Computed values

Crystal; Space group; Theory; Remark; Result
Ge₂MgO₆Sn; R3; vdW-DF3-opt2; -; directionally averaged hole effective mass (harmonic mean) 0.675 m_e
Be₂Hg₂Se₃Te; R3m; N12; without LO-TO splitting; ω_max(Γ) 556 1/cm
Al₅As₂BiP₂; R3m; r²SCAN+SOC; -; density of states within about 0.2 eV of the Fermi energy 0.065 states/eV per atom
K2InBiI6; R3; LDA; -; E_form -1.2 eV atom⁻¹